{"compound": "NO at the CH3-terminated Si(111) surface, one CH3 per topmost Si", "system": "coverage 0.87 per nm², reacted: split into N (on Si) and O (on Si), 1 N-O bond opened", "method": "rev-vdW-DF2//r2SCAN+rVV10", "remark": "not checked against measurements; other products may be lower", "E_ads for reactive adsorption from the gas phase (negative if exothermic) [eV]": -3.91}